Computed values

Q: What does DFT-r2SCAN give for LaAgZn₂ [R3m]?
A: The E_form is -0.3 eV atom⁻¹.

Task: estimate the rev-vdW-DF2 result for V₂InN [P6₃/mmc].
Answer: E_form -0.7 eV atom⁻¹

Task: estimate the r2SCAN+rVV10 result for KLiZrF6 [P312].
Answer: E_form -3.7 eV atom⁻¹

Q: What does DFT-r2SCAN give for CaZn₂GaAl [I4̄m2]?
A: The E_form is -0.4 eV atom⁻¹.

Task: estimate the DFT (LDA) result for Y₄As₃Sb [Cmmm].
Answer: E_form -1.5 eV atom⁻¹

Task: estimate the PET-MAD-S 1.6+D3(BJ) (machine-learned potential) result for In8P7As [F-43m].
Answer: E_form -0.4 eV atom⁻¹

Task: estimate the PET-OMat-S (machine-learned potential) result for CdHg₂STe₂ [P3m1].
Answer: E_form -0.3 eV atom⁻¹

Q: What does DFT-PBEsol give for ZrTiZn [P4/mmm]?
A: The E_form is -0.1 eV atom⁻¹.

Task: estimate the DFT-HSE06 result for Ti₄CuInC₂ [P6̄m2].
Answer: E_form -0.6 eV atom⁻¹

Task: estimate the vdW-DF-cx result for AgI₃ [R3̄m] (remark: doubtful: it relaxed to a cell whose proportions differ from the given one's by over 8%).
Answer: E_form -0.6 eV atom⁻¹

Q: What does DFT-r2SCAN give for Mg₂Ti₃Ag [P4/mmm] (remark: doubtful)?
A: The E_form is 0.2 eV atom⁻¹.

Q: What does MACE-MPA-0 (machine-learned potential) give for Sr3Ti2HfO9 [P-3m1]?
A: The E_form is -3.4 eV atom⁻¹.

Q: What does MS2 give for LiRbNa₂S₂ [P4mm]?
A: The E_form is -1.1 eV atom⁻¹.

Q: What does optB86b-vdW give for Pb₂NbO₄ [I4/mmm]?
A: The E_form is -1.8 eV atom⁻¹.

Task: estimate the MACE-MPA-0 (machine-learned potential) result for K₃Ag₃P₂ [R3̄m].
Answer: E_form -0.3 eV atom⁻¹

Task: estimate the DFT-r2SCAN result for Rb4HCl3 [Cmmm].
Answer: E_form -1.7 eV atom⁻¹

Task: estimate the DFT-r2SCAN result for HfPdGa₂ [P4/mmm].
Answer: E_form -0.6 eV atom⁻¹

Task: estimate the PBEsol+D3(BJ) result for Ag2ZnSiSTe3 [Cm] (remark: doubtful: it includes the strain energy of another functional's geometry).
Answer: E_form -0.1 eV atom⁻¹

Q: What does DFT-HSE06 give for Ge₃C [R3m] (remark: doubtful: it includes the strain energy of another functional's geometry)?
A: The E_form is 0.6 eV atom⁻¹.

Task: estimate the PET-MAD-S 1.6 (machine-learned potential) result for chalcopyrite AgGaS2 [I-42d].
Answer: E_form -0.7 eV atom⁻¹
Measurements on AgGaS2 (I-42d) find a formation enthalpy of -302.8 kJ/mol (298 K, EMF).

Task: estimate the DFT-r2SCAN result for InGaAl₂Sb₂As₂ [Cm].
Answer: E_form -0.1 eV atom⁻¹

Task: estimate the DFT-r2SCAN result for NaLaSSe [R3m].
Answer: E_form -2.1 eV atom⁻¹

Task: estimate the DFT-PBEsol result for Al₃BiSb₂O₆ [C2/m].
Answer: E_form -2.0 eV atom⁻¹

Q: What does PET-OMAD-S (machine-learned potential) give for La₂PAs [R3̄m]?
A: The E_form is -1.4 eV atom⁻¹.

Task: estimate the DFT-PBEsol result for CsRbK₂Se₂ [P4mm].
Answer: E_form -1.1 eV atom⁻¹

Q: What does MACE-MPA-0 (machine-learned potential) give for AgAuCd₂Ga₂Te₆ [P1]?
A: The E_form is -0.3 eV atom⁻¹.

Task: estimate the r2SCAN+rVV10 result for CuZn2Ge [P63/mmc] (remark: doubtful: it includes the strain energy of another functional's geometry).
Answer: E_form 0.2 eV atom⁻¹

Q: What does DFT-r2SCAN give for Sc₄Zr [I4/m]?
A: The E_form is 0.0 eV atom⁻¹.

Task: estimate the DFT-PBEsol result for Ta₂Ru [P3̄m1].
Answer: E_form -0.3 eV atom⁻¹

Q: What does DFT-PBEsol give for Sr2CrTaO6 [I4/m] (remark: not the ground state)?
A: The E_form is -2.9 eV atom⁻¹.

Q: What does DFT-PBEsol give for Rh₃CuAl₄ [P4/mmm]?
A: The E_form is -0.9 eV atom⁻¹.

Q: What does DFT (LDA) give for Hf₂WAl₃ [R3̄m]?
A: The E_form is -0.3 eV atom⁻¹.